DFT results

According to PBEsol on r2SCAN+rVV10 geometries, a substrate-free ZrO$_2$ film 6 cation layers thick, cut parallel to the ($\bar{1}$11) plane of the monoclinic P21/c crystal (bare, doped with 2 N for O and 1 O vacancy per 44 Å² cell, dopants in the outermost cation layer) (remark: not checked against measurements) has an energy of solution of nitrogen from NH$_3$, releasing H$_2$O of 2.406 eV per N and a vacuum-level offset of the doped film minus that of the undoped film (dopant-side face relative to the opposite face) of -0.83 eV.